First-principles data

Crystal; System; Method; Shortest bond of Al (at its best place at the wall) [Å]; Bader charge of Al (at its best place at the wall) [e]; Shortest bond of Al (in its preferred domain) [Å]; Bader charge of Al (in its preferred domain) [e]
Al in place of Hf paired with a vacancy of O at the 180° domain wall on (010) in polar orthorhombic (Pca21) HfO2; with the tetragonal pattern reversed and the polar layers in register, which is locally Pbca, charge +1, defect at (0, 0, 0) and (0.25, -0.25, -0.25) of the non-polar parent's cell, 3-fold O site, one defect per 53 Å² of wall; r²SCAN+rVV10; 1.83; 2.59; 1.83; 2.59